Simulation summary

r2SCAN+D3(BJ) run on trigonal Hf2SnS2Se4 [P3m1, no. 156] finished: direction-averaged hole mass m_h (harmonic mean) = 0.293 m_e
HSE06 hybrid DFT run on tetragonal Mg4La2AlInO2 [I4/mmm, no. 139] (remark: without LO-TO splitting) finished: highest phonon wavenumber at q = 0 (without LO–TO splitting) = 440 cm-1
DFT-LDA run on Pb5C4Ge [Cm] finished: N(E) within ~0.2 eV of E_F = 0.089 states/eV per atom
HSE06+D3 run on orthorhombic monochlorogermane [Cmc21, no. 36], at 4.5 GPa finished: calculated energy band gap = 5.88 eV
DFT (PBEsol) run on tetragonal FrCs2ScF6 [I4/m, no. 87] (remark: doubtful) finished: direction-averaged hole mass m_h (harmonic mean) = 4.394 m_e
HSE06 hybrid DFT run on Ca2AlSi3 [Imm2] finished: calculated energy band gap = 0.00 eV
HSE06 hybrid DFT run on orthorhombic Mg3Hf2TiIr3Ga3 [Imm2, no. 44] finished: calculated energy band gap = 1.53 eV
r2SCAN meta-GGA run on orthorhombic ScSbO4 [Cmmm, no. 65], +0.8% axial strain in the [010] direction finished: longest center-to-vertex distance in the Sb coordination polyhedron = 2.031 Å, average lateral strain = -0.083 %
HSE06 hybrid DFT run on monoclinic In4Al2AsPSb4 [C2, no. 5], at 2 GPa finished: calculated energy band gap = 0.83 eV
optB86b-vdW run on triclinic Na2AsPS4 [P1, no. 1], -1% axial strain in the [001] direction finished: mean atomic volume = 22.5 Å³ per atom
HSE12s run on L12 MnNi3 [Pm-3m] finished: calculated energy band gap = 0.00 eV [measured: band gap = 0 eV (ordered fcc, metallic, no gap)]
HSE06 hybrid DFT run on tetragonal V2FeW [P4/mmm, no. 123] finished: mean atomic volume = 13.0 Å³ per atom
OFR2 run on rhombohedral ordered In0.8Al0.2As [R3m, no. 160] finished: ΔE_f = -0.35 eV atom⁻¹
r2SCAN+rVV10 run on monoclinic ordered MnS0.75Se0.25 [Cm, no. 8], with the lattice vectors of Cd4S3Se finished: magnetic moment per atom = 2.50 μB/atom
HSE06 hybrid DFT run on trigonal InGaPSb [P3m1, no. 156], [0001], [1-100] shear strain component = +2.25% finished: min. optical phonon freq. at Γ (imag. as negative) = 49.08 cm-1
HSE06 hybrid DFT run on tetragonal Ta3In [P4/mmm, no. 123], +0.8% axial strain in the [001] direction finished: calculated energy band gap = 0.00 eV
PET-OMat-S (machine-learned potential) run on rhombohedral In7P2As2Sb3 [R3m, no. 160] finished: bulk modulus K = 43 GPa
SevenNet-l3i5 (machine-learned potential) run on MgLaZn2Ge2 [P-3m1] finished: ΔE_f = -0.42 eV atom⁻¹
rVV10 run on monoclinic Zr3S3Se2Te [Cm, no. 8], biaxially strained by -0.75% in the (001) plane finished: N(E) within ~0.2 eV of E_F = 0.150 states/eV per atom, strain energy per atom = 1.145 meV/atom, mean in-plane stress σ_∥ (positive = tensile) = -0.848 GPa
HSE06 hybrid DFT run on tetragonal Zr2Pd2AlSb [I-42d, no. 122] finished: min. optical phonon freq. at Γ (imag. as negative) = 110.9 cm-1
r2SCAN meta-GGA run on NiAu3In2 [P-3m1] (remark: without LO-TO splitting) finished: highest phonon wavenumber at q = 0 (without LO–TO splitting) = 164 cm-1
HSE06 hybrid DFT run on trigonal ordered AlAs0.5Sb0.5 [P3m1, no. 156], biaxially strained by -2.4% in the (10-10) plane finished: calculated energy band gap = 0.74 eV
BLYP+SOC run on orthorhombic TiWGe2Si2 [F222, no. 22] finished: N(E) within ~0.4 eV of E_F = 0.363 states/eV per atom
DFT (PBEsol) run on Mo2RuAl [Immm] finished: bulk modulus K = 249 GPa
DFT-LDA run on cubic NiV [Pm-3m, no. 221] finished: calculated energy band gap = 0.00 eV
RS-DDH+SOC run on rhombohedral YGaF6 [R-3, no. 148], with the lattice vectors of InGaF6 finished: calculated energy band gap = 12.26 eV
DFT (PBEsol) run on β-antimony dioxide [C2/c, no. 15] finished: static k value = 21.6 [measured: SbO2 (cervantite, Pna21): static permittivity = 10.1 (at 1.75-2 MHz)]
HSE06 hybrid DFT run on hexagonal BaAg2 [P6/mmm, no. 191] finished: bulk modulus K = 31 GPa
DFT (PBEsol) run on rhombohedral HfZr2C2 [R-3m, no. 166] finished: ΔE_f = -0.82 eV atom⁻¹
r2SCAN meta-GGA run on BiGaO3 [Cm] finished: direction-averaged hole mass m_h (harmonic mean) = 0.975 m_e
DFT (PBEsol) run on θ-aluminum(III) oxide [C2/m, no. 12], +0.8% axial strain in the [100] direction finished: strain energy per atom = 0.300 meV/atom, uniaxial stress σ (positive in tension) = 1.500 GPa
AM05 run on RhCd [P213], on the lattice of RhSn finished: N(E) within ~0.2 eV of E_F = 1.031 states/eV per atom